r²SCAN with semicore states predicts that an O atom (bonded to 2 Ga and 2 Zn at 1.82 to 2.32 Å) in amorphous In-Ga-Zn oxide (In:Ga:Zn = 1:2:1) (defect-free, quenched sample 2) (remark: such values missed their lab check; a learned potential made the glass; the sign means little, as η is near 1) has a C_Q (e²qQ/h) of ¹⁷O of -3.50 MHz.
RPBE predicts that the Si adatom on Ru/Si-terminated Pnma Ru2Si(010) (ideal truncation of the bulk crystal) (remark: not checked against measurements; this ideal face wouldn't be stable in equilibrium) has an effective energy of formation at 300 °C with respect to the bulk stoichiometric crystal of -0.06 eV.
harmonic transition-state theory on rev-vdW-DF2 predicts that the elementary step cyclo[C(CH$_2$CH$_3$)CHCH(O)CHCHCH]* → cyclo[C(CHCH$_3$)CHCH(O)CHCHCH]* + H* on the Mo(111) surface (remark: this method missed its lab check on barriers) has a log10 k$_{fwd}$ (s⁻¹) at 200 °C of 11.6, a log10 k$_{fwd}$ (s⁻¹) at 300 °C of 11.8, a log10 k$_{fwd}$ (s⁻¹) at 400 °C of 12.0 and a log10 k$_b$ (s⁻¹ per site, unit coverages) at 300 °C of 7.6.
ωB97X-D3(BJ) predicts that the homogeneous gas reaction in which Al(CH$_3$)$_2$Cl and SiH$_2$Cl$_2$ swap ligands to yield AlH(CH$_3$)Cl and SiHCl$_2$CH$_3$ has a ΔS$_r$(T = 298 K, P = 1 bar) of 0.5 J/(mol K) and a ΔZPE of reaction of -0.4 kJ mol⁻¹.
rev-vdW-DF2//r²SCAN+rVV10 predicts that the reaction Be (adatom) + Ga (top layer) → Be (top layer) + Ga (adatom) (an adatom's exchange into the top layer) on clean (110) surface of GaP (1.25 nm² surface cell) (remark: not checked against measurements) has a ΔE‡ (from an intermediate) of 0.67 eV and a reverse reaction barrier measured from an intermediate of 1.72 eV.
B3LYP-D4/C-PCM gives the intermediate in the aqueous cleavage of the Si-C bond of SiF3-CH2CH2SiH3 (a cluster model of SiC or SiCO) by water (3 further explicit waters, in pure water, associative path; at this point: adduct) a Si-C bond distance (bond to the leaving group) of 1.874 Å, a silicon–oxygen distance in the new bond of 1.702 Å and a ∠(new bond, bond to LG) of 122 degrees.
RPBE//rev-vdW-DF2 gives the reaction Rh(cod)(Cp)* → Rh(cyclo[CH2CH2CHCHCH2CHCHCH])(Cp)* + H* on Rh(111) precovered with 7.6 O per nm² (1.57 nm² cell, cod: 1,5-cyclooctadiene) (remark: the layer rearranges into a higher form than its reference, and a lower one may exist; the search may have missed a lower arrangement of the layer; the reactant is unbound in this method, so this means little) an activation energy from the adsorbed reactant of 0.67 eV.
GGA-PBEsol gives Zr on Ni's site in MnP-type NiSi in Pnma (remark: not checked against measurements) a change in defect formation energy at -1.5% volumetric strain under hydrostatic deformation of 267 meV, a change in defect formation energy at +1.5% volumetric strain under hydrostatic deformation of -259 meV, a ΔE$_f$ at -2% biaxial strain in the (001) plane of 269 meV, a ΔE$_f$ at +2% biaxial strain in the (001) plane of -328 meV, a change in defect formation energy at -1% strain under uniaxial stress along [100] of 53 meV and a change in defect formation energy at +1% strain under uniaxial stress along [100] of -54 meV.
r²SCAN gives a Zn atom (bonded to 4 O; 2.42 Å from the defect) at an O vacancy holding two H (charge 0; as two H on metals; the missing O was bonded to 1 In and 3 Zn; nearest metals Zn at 1.9 Å, Zn at 2.1 Å, Zn at 2.3 Å, In at 2.6 Å and Zn at 3.1 Å) in In-Ga-Zn oxide (amorphous, 1:1:4 metal atomic ratio) (remark: such values missed their lab check; a learned potential made the glass) a ⁶⁷Zn quadrupole coupling C_Q (eQV_zz/h) of 22.6 MHz and an asymmetry parameter of the nuclear quadrupole interaction of 0.48.
RPBE gives W in Im-3m (in tension along [210], other stresses relaxed) a σ$_{true}$ at 1% tensile strain of 3.81 GPa, a σ$_{true}$ at 2.5% tensile strain of 9.07 GPa, a σ$_{true}$ at 5% tensile strain of 16.8 GPa, a σ$_{true}$ at 7.5% tensile strain of 22.9 GPa, a σ$_{true}$ at 10% tensile strain of 26.8 GPa and a σ$_{true}$ at 12.5% tensile strain of 27.9 GPa.
ωB97M-V without VV10//ωB97X-D3(BJ) predicts that gaseous CF2BrI (name: bromodifluoroiodomethane) (remark: not checked against measurements) has an average static electronic dipole polarizability of 10.6 Å3.
r²SCAN-D4//ωB97X-D3(BJ) gives gaseous HSO2 (name: hydridodioxosulfur) (remark: this method's mean absolute error is over its lab check's limit) an adiabatic electron affinity (AEA) of 2.31 eV.
r²SCAN predicts that He trapped at a vacancy of Ta in TaN in P-6m2 (He next to 6 N and 8 Ta) has a nearest He–N separation of 2.34 Å, a nearest He–Ta separation of 2.78 Å and a d(He–V_Ta) with the vacancy at the nearest ideal Ta site of 0.00 Å.
HSE06 on r²SCAN geometries gives an O atom (bonded to 4 In; 3.95 Å from the defect) at interstitial H (charge -1; as H on metal; nearest metals In at 1.9 Å, In at 2.0 Å, In at 2.8 Å, In at 2.8 Å and In at 3.3 Å) in a-In$_2$O$_3$ (remark: such values missed their lab check; a learned potential made the glass; usually not the lowest form at this charge) a C_Q (e²qQ/h) of ¹⁷O of 5.81 MHz.
r²SCAN predicts that an O atom (neighbours Ga at 1.92 Å (which has 5 O), Ga at 1.94 Å (5 O), Zn at 2.03 Å (4 O), In at 2.43 Å (6 O)) in In-Ga-Zn oxide (amorphous, 2:3:1 metal atomic ratio) (defect-free quenched configuration #1) (remark: not checked against measurements; a learned potential made the glass) has an O 1s binding energy shift in the initial-state approximation, relative to the O mean in the pristine film of 0.09 eV.
ωB97M-V/C-PCM//B3LYP-D4 predicts that H$_2$F$_3$⁻-mediated Si–O bond scission in the SiO$_2$ model cluster Si(OH)$_3$-OSiH$_3$ in water (1 M etchant, 3 more waters treated explicitly, associative channel) (remark: this method missed its lab check; in ωB97M-V/SMD it lies below a neighboring minimum, so is no barrier from that side) has a fourth transition-state free energy with respect to infinitely separated reactants (silicon–oxygen bond cleavage, 25 °C) of 40.0 kJ mol⁻¹.
ωB97M-V//ωB97X-D3(BJ) gives gaseous Mg(NEtMe) (name: (ethylmethylamido)magnesium) (remark: not checked against measurements) an adiabatic electron affinity (AEA) of 1.17 eV.
r²SCAN gives the N-N pair (N$_{\mathrm{i}}$–N$_{\mathrm{Si}}$) in diamond cubic silicon (charge 0, C2 symmetry, local vibrational mode: the 4th highest of 4, shared by the defect's N and N) a harm. freq. of 723 cm⁻¹, a harmonic LVM frequency (defect nitrogen pair as ¹⁵N¹⁵N instead of ¹⁴N¹⁴N) of 704 cm⁻¹ and a harmonic LVM frequency ω with one ³⁰Si instead of ²⁸Si at a distance of 1.77 Å from the defect N atom of 720 cm⁻¹.
optB86b-vdW predicts that an antiparallel bilayer of PtS2 sliding from AbC AcB to AbC BaC stacking (sites lettered from the bottom, anions in capitals) (remark: the same calculation in r2SCAN+rVV10 missed its lab check; sensitive to the choice of valence shells) has a width of a shear domain wall in the Frenkel–Kontorova model of 3.00 nm.
r²SCAN+rVV10 gives Ru_3 on clean NiAl(110) (without surface reaction) (remark: this method missed its lab check; its magnetic state differs between methods) an energy of the heaped or upright form less the flat-lying form of 1.65 eV.
CCSD(T)//ωB97X-D3(BJ) predicts that the Br-loss channel forming AsF$_2$⁻ in DEA to gaseous AsF$_2$Br (remark: not checked against measurements) has a thermochemical reaction threshold ΔE(0 K) of 1.68 eV.
harmonic transition-state theory on r²SCAN+rVV10//rev-vdW-DF2 gives cyclo[C(CH$_2$CH$_3$)(SiCl$_3$)CHCHCHCH](ads) → cyclo[C(CH$_2$CH$_3$)(SiCl$_2$)CHCHCHCH](ads) + Cl(ads) over Si-terminated NiSi$_2$ (111) (remark: the same calculation in rev-vdW-DF2 missed its lab check on barriers) a log10 k$_{fwd}$ (s⁻¹) at 200 °C of -1.3, a log10 k$_{fwd}$ (s⁻¹) at 300 °C of 1.3, a log10 k$_{fwd}$ (s⁻¹) at 400 °C of 3.1, a log10 k$_b$ (s⁻¹ per site, unit coverages) at 300 °C of -7.6 and a common logarithm of the reaction probability per molecule striking the surface from the gas at 300 °C of -8.9.
DD-r²SCAN gives the vacancy-vacancy pair (V$_{\mathrm{Si}}$–V$_{\mathrm{N}}$) in β-silicon nitride (N sublattice position coordinated by 3 Si atoms, mean separation 1.73 Å, total spin magnetization 1 μB (charge state -2), 0 μB (charge state -3)) (remark: one charge is never the lowest (negative U); such values missed their lab check) a luminescence band width at 0 K for capture of an electron by the defect with charge -2 of 0.64 eV and an emission bandwidth at 0 K for hole capture by a center of charge -3 of 0.54 eV.
scalar-relativistic PBE0 gives a single gas-phase pair of neutral Mo and Cs atoms (lowest electronic state found, relative to the separated-atom limit) (remark: not checked against measurements) an interatomic potential at 0.35 Å of 8724.1 eV, an interatomic potential at 0.4 Å of 6010.3 eV, an interatomic potential at 0.45 Å of 4333.6 eV, an interatomic potential at 0.5 Å of 3222.5 eV, an interatomic potential at 0.6 Å of 1846.7 eV and an interatomic potential at 0.7 Å of 1072.3 eV.
harmonic transition-state theory on r²SCAN+rVV10//rev-vdW-DF2 gives the reaction Ru(dmbd)(CO)* → Ru(dmbd)* + CO* on Al-terminated RuAl(100) (dmbd: 2,3-dimethylbutadiene) (remark: the same calculation in rev-vdW-DF2 missed its lab check on barriers) a log10 k$_{fwd}$ (s⁻¹) at 200 °C of -9.2, a log10 k$_{fwd}$ (s⁻¹) at 300 °C of -5.3, a log10 k$_{fwd}$ (s⁻¹) at 400 °C of -2.5 and a log10 k$_b$ (s⁻¹ per site, unit coverages) at 300 °C of 8.6.
HSE06 on r²SCAN geometries gives an O atom (bonded to 2 In and 2 Zn; 2.64 Å from the defect) at an O vacancy holding one H (charge -1; as H on metal; the missing O was bonded to 3 In; nearest metals In at 1.6 Å, In at 2.1 Å, In at 2.2 Å, Ga at 2.9 Å and Ga at 3.5 Å) in a-InGaZnO$_4$ obtained at a quenching rate of 3 K ps⁻¹ (remark: such values missed their lab check; a learned potential made the glass; metals trap two of the electrons, and in HSE06 such forms are almost never as stable as charge +1) a C_Q (e²qQ/h) of ¹⁷O of 1.48 MHz.
PBE0-D3(BJ)/SMD//B3LYP-D4 gives NH$_2$O⁻-induced Si–Si cleavage of Si(SiH$_3$)$_2$(OH)-SiH$_3$ in water (cluster model for Si) (1 M etchant, 3 more waters treated explicitly, associative channel) (remark: this method missed its lab check) a G(reactant complex) − G(separated reactants) at 25 °C of -24.5 kJ mol⁻¹, a Gibbs energy of activation for TS1 measured from the separated reactants (Si-O formation and H transfer, 25 °C) of 17.0 kJ mol⁻¹, a relative Gibbs energy of intermediate 1 (adduct, 25 °C, separated reactants = 0) of 0.3 kJ mol⁻¹, a Gibbs energy change from the separated reactants to transition state 2 (Si–Si bond scission) at 25 °C of 28.2 kJ mol⁻¹, a Gibbs free energy of the second intermediate (bond cleaved, new group on the central atom) relative to the separated reactants at 25 °C of 14.5 kJ mol⁻¹ and a ΔG(separated reactants → H-transfer TS3) at 25 °C of 13.4 kJ mol⁻¹.
rev-vdW-DF2 predicts that the surface reaction AlH(CH$_3$)$_2$_ads → Al(CH$_3$)$_2$_ads + H_ads on RhAl(110), Al/Rh termination (remark: this method puts whole depositions too far uphill; a bond is so stretched that an adsorbate may be little more than its pieces) has an energy of reaction with all species adsorbed separately of 0.02 eV.
r²SCAN+rVV10 predicts that a near-interfacial regular Si-O bond in model 2 of the amorphous SiO$_2$/InGaZnO$_4$ stack, both layers being amorphous (0.8 Å into the amorphous SiO2 from interface 2, total charge 0, reaction: Si-O + H2 → Si-H + H-O) (remark: one path at one site in one model; more than one step, with one saddle converged; not checked against measurements) has an energy of the transition state with respect to the neutral site plus free H$_2$ of 1.85 eV.
scalar-relativistic ωB97M-V predicts that a single gas-phase pair of neutral Ga and Bi atoms (lowest electronic state found, relative to the separated-atom limit) (remark: not checked against measurements) has an interatomic potential at 0.35 Å of 8919.2 eV, an interatomic potential at 0.4 Å of 6156.5 eV, an interatomic potential at 0.45 Å of 4361.3 eV, an interatomic potential at 0.5 Å of 3117.8 eV, an interatomic potential at 0.6 Å of 1654.8 eV and an interatomic potential at 0.7 Å of 946.4 eV.
r²SCAN predicts that an O atom (bonded to 1 In and 3 Ga; 2.65 Å from the defect) at an O vacancy holding one H (charge +1; as H on metal; the missing O was bonded to 3 Ga; nearest metals Ga at 1.9 Å, Ga at 2.1 Å, Ga at 2.3 Å, In at 3.0 Å and Ga at 3.4 Å) in amorphous In-Ga-O with In:Ga = 1:5 (remark: not checked against measurements; a learned potential made the glass; without the cell's charged background, about 0.2 eV higher per unit of positive charge; with the core hole its sign may differ) has an O 1s binding energy shift in the initial-state approximation, relative to the O mean in the pristine film of 0.28 eV and an O 1s BE shift (initial state only, same atom, defective minus pristine) of 0.10 eV.
r²SCAN-D4/SMD//B3LYP-D4 with no outer waters predicts that the aqueous conversion of [Pb(NO3)(H2O)4]⁺ (roughly square pyramidal, singlet, ligand bound by 1 O) to [Pb(NO3)(H2O)2]⁺ (pyramidal, with the ion at the apex, singlet, ligand bound by 2 O) (balanced by liquid water; ligand, in any protonation state: nitrate) (remark: not checked against measurements) has a standard ΔG at 25 °C of -7.5 kJ mol⁻¹.